* ZnInGaO4 (R3m), Al on Zn's site, ordered model, charge +1, no free-carrier scattering, 1e20 defects/cm³, averaged over directions: PBEsol (partly with r2SCAN force constants) + T-matrix and Boltzmann transport (remark: the same calculation in r2SCAN missed its lab check on dopants that give free carriers; the defect's scattering is probably a little low; the real, disordered material conducts heat much less well) lattice contribution to thermal conductivity at room temperature including boundary scattering with L_b = 20 nm 5.00 W/m-K, lattice contribution to thermal conductivity at room temperature including boundary scattering with L_b = 100 nm 8.75 W/m-K, lattice contribution to thermal conductivity at room temperature including boundary scattering with L_b = 1000 nm 15.0 W/m-K
* alpha-Al2O3 (R-3c), Se on O's site, neutral, 1e20 defects/cm³, averaged over directions: PBEsol (partly with r2SCAN force constants) + T-matrix and Boltzmann transport (remark: the same calculation in r2SCAN missed its lab check) lattice contribution to thermal conductivity at room temperature including boundary scattering with L_b = 20 nm 10.0 W/m-K, lattice contribution to thermal conductivity at room temperature including boundary scattering with L_b = 100 nm 15.1 W/m-K, lattice contribution to thermal conductivity at room temperature including boundary scattering with L_b = 1000 nm 21.6 W/m-K
* 4H-SiC, point defect N_{C}, 4H, hexagonal carbon site, +1 charge state, defect density 1e20 cm⁻³, electron-phonon scattering neglected, isotropic average: r2SCAN + T-matrix and Boltzmann transport (remark: this method missed its lab check on dopants that give free carriers; the defect's scattering is probably a little low) lattice contribution to thermal conductivity at room temperature including boundary scattering with L_b = 20 nm 31.3 W/m-K, lattice contribution to thermal conductivity at room temperature including boundary scattering with L_b = 100 nm 89.8 W/m-K, lattice contribution to thermal conductivity at room temperature including boundary scattering with L_b = 1000 nm 223 W/m-K
* GaAs, point defect Fe_{i}, charge q = 0, 2S = 2, n_def = 1×10²⁰ cm⁻³: HSE06 (partly with r2SCAN force constants) + T-matrix and Boltzmann transport (remark: the same calculation in r2SCAN missed its lab check; leaves out scattering by the defect's spin or reorientation) phonon thermal conductivity at room temperature including only the defect's force-constant perturbation and not its mass 34.3 W/m-K
* Ge, point defect Cu_{Ge}, -3 charge state, 1 × 10²⁰ defects per cm³, excluding phonon scattering by free carriers: HSE06 (partly with r2SCAN force constants) + T-matrix and Boltzmann transport (remark: the same calculation in r2SCAN missed its lab check on dopants that give free carriers; from a small supercell, whose images affect the defect strongly) lattice contribution to thermal conductivity at room temperature including boundary scattering with L_b = 20 nm 6.89 W/m-K, lattice contribution to thermal conductivity at room temperature including boundary scattering with L_b = 100 nm 13.4 W/m-K, lattice contribution to thermal conductivity at room temperature including boundary scattering with L_b = 1000 nm 22.8 W/m-K
* c-BP, point defect F_{P}, neutral, F relaxed off-center: r2SCAN + T-matrix and Boltzmann transport (remark: this method missed its lab check) κ_lat(300 K) at a defect concentration of 1×10¹⁷ cm⁻³ 469 W/m-K, lattice thermal conductivity at room temperature for a defect concentration of 1 × 10¹⁸ cm⁻³ 440 W/m-K, phonon contribution to the thermal conductivity at room temperature with 1 × 10¹⁹ defects per cm³ 322 W/m-K, 300 K lattice thermal conductivity at a defect density of 1E20 cm-3 139 W/m-K, lattice part of the thermal conductivity at room temperature with 1 × 10²¹ defects per cm³ 47.5 W/m-K
* wurtzite GaN (P63mc), Gd on Ga's site, neutral, 1e20 defects/cm³, averaged over directions: HSE06 (partly with r2SCAN force constants) + T-matrix and Boltzmann transport (remark: the same calculation in r2SCAN missed its lab check; from a small supercell, whose images affect the defect strongly) lattice contribution to thermal conductivity at room temperature including boundary scattering with L_b = 20 nm 16.9 W/m-K, lattice contribution to thermal conductivity at room temperature including boundary scattering with L_b = 100 nm 35.9 W/m-K, lattice contribution to thermal conductivity at room temperature including boundary scattering with L_b = 1000 nm 59.6 W/m-K
* c-In2O3, point defect Ge_{In}, In position of site symmetry S6, defect charge +1, defect density 1E20/cm³, electron-phonon scattering not included: r2SCAN + T-matrix and Boltzmann transport (remark: this method missed its lab check on dopants that give free carriers; the defect's scattering is probably a little low) LTC at room temperature with the defect modelled solely by changes in interatomic force constants 13.0 W/m-K
* β-Si3N4, vacancy on N's site, N site at Wyckoff 2c (3-fold axis), q = +1, without phonon–carrier scattering, defect density 1e20 cm⁻³, orientational average: r2SCAN + T-matrix and Boltzmann transport (remark: this method missed its lab check on dopants that give free carriers; the defect's scattering is probably a little low; this method makes the pure crystal's conductivity far too high; a lower structure may have been missed; this charge state may not be the stable one) lattice contribution to thermal conductivity at room temperature including boundary scattering with L_b = 20 nm 18.8 W/m-K, lattice contribution to thermal conductivity at room temperature including boundary scattering with L_b = 100 nm 37.9 W/m-K, lattice contribution to thermal conductivity at room temperature including boundary scattering with L_b = 1000 nm 68.0 W/m-K
* rutile SnO2 (P42/mnm), B on Sn's site, charge -1, B relaxed off the site, like an interstitial beside a vacancy, no free-carrier scattering, 1e20 defects/cm³, averaged over directions: PBEsol (partly with r2SCAN force constants) + T-matrix and Boltzmann transport (remark: the same calculation in r2SCAN missed its lab check on dopants that give free carriers) LTC at room temperature with the defect modelled solely by its mass difference ΔM 32.7 W/m-K
* beta-Ga2O3 (C2/m, #12), point defect As_{O}, 3-fold O site (2 tetrahedral Ga neighbors), q = +1, without phonon–carrier scattering, isotropic average: HSE06 (partly with r2SCAN force constants) + T-matrix and Boltzmann transport (remark: the same calculation in r2SCAN missed its lab check on dopants that give free carriers; the defect's scattering is probably a little low) κ_lat(300 K) at a defect concentration of 1×10¹⁷ cm⁻³ 16.2 W/m-K, lattice thermal conductivity at room temperature for a defect concentration of 1 × 10¹⁸ cm⁻³ 16.2 W/m-K, phonon contribution to the thermal conductivity at room temperature with 1 × 10¹⁹ defects per cm³ 15.6 W/m-K, 300 K lattice thermal conductivity at a defect density of 1E20 cm-3 12.5 W/m-K, lattice part of the thermal conductivity at room temperature with 1 × 10²¹ defects per cm³ 6.92 W/m-K
* wurtzite ZnO (P63mc), Se on O's site, neutral, averaged over directions: HSE06 (partly with r2SCAN force constants) + T-matrix and Boltzmann transport (remark: the same calculation in r2SCAN missed its lab check) κ_lat(300 K) at a defect concentration of 1×10¹⁷ cm⁻³ 54.1 W/m-K, lattice thermal conductivity at room temperature for a defect concentration of 1 × 10¹⁸ cm⁻³ 53.5 W/m-K, phonon contribution to the thermal conductivity at room temperature with 1 × 10¹⁹ defects per cm³ 49.3 W/m-K, 300 K lattice thermal conductivity at a defect density of 1E20 cm-3 34.9 W/m-K, lattice part of the thermal conductivity at room temperature with 1 × 10²¹ defects per cm³ 16.5 W/m-K
* BN (F-43m), Na on B's site, charge +1, 3 unpaired electrons, no free-carrier scattering, 1e20 defects/cm³: HSE06 (partly with r2SCAN force constants) + T-matrix and Boltzmann transport (remark: the same calculation in r2SCAN missed its lab check on dopants that give free carriers; the defect's scattering is probably a little low; leaves out scattering by the defect's spin or reorientation; from a small supercell, whose images affect the defect strongly) LTC at room temperature with the defect modelled solely by changes in interatomic force constants 356 W/m-K
* C (Fd-3m, #227), point defect Mg_{C}, -2 charge state, excluding phonon scattering by free carriers: HSE06 (partly with r2SCAN force constants) + T-matrix and Boltzmann transport (remark: the same calculation in r2SCAN missed its lab check on dopants that give free carriers; from a small supercell, whose images affect the defect strongly) κ_lat(300 K) at a defect concentration of 1×10¹⁷ cm⁻³ 2590 W/m-K, lattice thermal conductivity at room temperature for a defect concentration of 1 × 10¹⁸ cm⁻³ 2420 W/m-K, phonon contribution to the thermal conductivity at room temperature with 1 × 10¹⁹ defects per cm³ 1700 W/m-K, 300 K lattice thermal conductivity at a defect density of 1E20 cm-3 732 W/m-K, lattice part of the thermal conductivity at room temperature with 1 × 10²¹ defects per cm³ 266 W/m-K
* zinc-blende BAs, point defect F_{As}, q = +1, spin 1/2, with off-center relaxation of F, phonon-electron scattering omitted: HSE06 (partly with r2SCAN force constants) + T-matrix and Boltzmann transport (remark: the same calculation in r2SCAN missed its lab check on dopants that give free carriers; leaves out scattering by the defect's spin or reorientation; rough, as it's largely extrapolated to long waves; from a small supercell, whose images affect the defect strongly) lattice part of the thermal conductivity at room temperature with 1 × 10²¹ defects per cm³ 29.6 W/m-K
* wurtzite AlN (P63mc), interstitial H, charge -1, no free-carrier scattering, 1e20 defects/cm³: HSE06 (partly with r2SCAN force constants) + T-matrix and Boltzmann transport (remark: the same calculation in r2SCAN missed its lab check on dopants that give free carriers; the defect's scattering is probably a little low) κ_L (⊥ c, 300 K) 266 W/m-K, lattice contribution to the thermal conductivity in the c direction at room temperature 254 W/m-K
* InAs, point defect Ga_{In}, N_defect = 1E+20 cm-3, zero defect charge: HSE06 (partly with r2SCAN force constants) + T-matrix and Boltzmann transport (remark: the same calculation in r2SCAN missed its lab check) lattice contribution to thermal conductivity at room temperature including boundary scattering with L_b = 20 nm 3.18 W/m-K, lattice contribution to thermal conductivity at room temperature including boundary scattering with L_b = 100 nm 7.05 W/m-K, lattice contribution to thermal conductivity at room temperature including boundary scattering with L_b = 1000 nm 14.8 W/m-K
* InP, point defect Sn_{P}, -1 charge state, excluding phonon scattering by free carriers: r2SCAN + T-matrix and Boltzmann transport (remark: this method missed its lab check on dopants that give free carriers; the defect's scattering is probably a little low) κ_lat(300 K) at a defect concentration of 1×10¹⁷ cm⁻³ 63.7 W/m-K, lattice thermal conductivity at room temperature for a defect concentration of 1 × 10¹⁸ cm⁻³ 59.8 W/m-K, phonon contribution to the thermal conductivity at room temperature with 1 × 10¹⁹ defects per cm³ 44.6 W/m-K, 300 K lattice thermal conductivity at a defect density of 1E20 cm-3 25.3 W/m-K, lattice part of the thermal conductivity at room temperature with 1 × 10²¹ defects per cm³ 12.3 W/m-K
* MgO (Fm-3m), Cr on Mg's site, charge +1, 3 unpaired electrons, no free-carrier scattering, 1e20 defects/cm³: HSE06 (partly with r2SCAN force constants) + T-matrix and Boltzmann transport (remark: the same calculation in r2SCAN missed its lab check on dopants that give free carriers; leaves out scattering by the defect's spin or reorientation) LTC at room temperature with the defect modelled solely by its mass difference ΔM 48.5 W/m-K